DFT results

gas-phase negative ion formation via e⁻ + COF₂ → CF₂ + O⁻ was studied in ωB97M-V//ωB97X-D3(BJ) (remark: not checked against measurements), where its thermochemical onset at 0 K equals 5.27 eV.